Calculated properties

Crystal & Theory & Shortest bond from adsorbate C to surface Ir [Å] & Shortest bond from adsorbate O to surface Ir [Å] & C-H bond length within the adsorbate [Å] & Longest C-C bond length within the adsorbate [Å] & C-O bond length within the adsorbate [Å] \\
\hline
CH$_3$C(CH)O adsorbed on the Ir (100) facet & rev-vdW-DF2 & 2.04 & 2.13 & 1.10 & 1.50 & 1.35 \\